When the aqueous oxidation of the Si-Si bond of SiH2(NH2)-SiH3 (a cluster model of silicon-rich nitride) by H2O2 (3 additional explicit water molecules, 1 M etchant, stepwise oxidation) is calculated with DLPNO-CCSD(T)/CBS//B3LYP-D4 plus ωB97M-V/SMD solvation (remark: this method missed its lab check; probably overstates the barrier, as another protonated group would leave first), the Gibbs energy barrier at 25 °C (largest rise from the reactants or any minimum reached first) is 69.7 kJ/mol and the log10 of the Eyring rate per bond in s⁻¹ (25 °C, 1 mol/L of etchant) is 0.6.

When the Si-Si bond-breaking attack of OH⁻(aq) on the SiH₂(SiH₃)-SiH₃ cluster model of silicon (without additional explicit water molecules, etchant 1 mol L⁻¹, associative route) is calculated with PBE0-D3(BJ)/SMD//B3LYP-D4 (remark: this method missed its lab check; with so few waters the barrier may be far off), the Gibbs energy barrier at 25 °C (largest rise from the reactants or any minimum reached first) is 32.3 kJ/mol and the log10 of the Eyring rate per bond in s⁻¹ (25 °C, 1 mol/L of etchant) is 7.1.